First-principles data

Q: What does PBEsol give for Y3Sc2Ga2N7 in R-3m?
A: The Θ_D (elastic) is 547.3 K.

Q: What does PBEsol give for CuGa3P2S2 in P-4m2?
A: The Θ_D (elastic) is 395.2 K.

Task: estimate the r²SCAN result for GeTiO4 in P2/c.
Answer: Θ_D (elastic) 748.3 K

Q: What does HSE12s give for Hf2MnAu in P4/mmm?
A: The Θ_D (elastic) is 292.4 K.

Task: estimate the PBEsol result for Sc2GaAl2N5 in R3m.
Answer: Θ_D (elastic) 868.2 K

Task: estimate the PBEsol result for CsMg2Cd2As3 in P4mm.
Answer: Θ_D (elastic) 212.2 K

Q: What does r²SCAN give for Mg2InNbO6 in R3?
A: The Θ_D (elastic) is 589.2 K.

Q: What does PBEsol give for Hg2Be4S3Se3 in P3m1?
A: The Θ_D (elastic) is 311.0 K.

Q: What does PBEsol give for ZrRhCoAl in F-43m (remark: not the ground state)?
A: The Θ_D (elastic) is 384.9 K.

Q: What does r²SCAN give for GdSbO4 in P2/c?
A: The Θ_D (elastic) is 446.5 K.

Q: What does HISS+SOC give for Ag2ZnBr4 in I-4?
A: The Θ_D (elastic) is 112.8 K.

Task: estimate the r²SCAN result for MgSn2Sb2 in Cmc2_1.
Answer: Θ_D (elastic) 153.7 K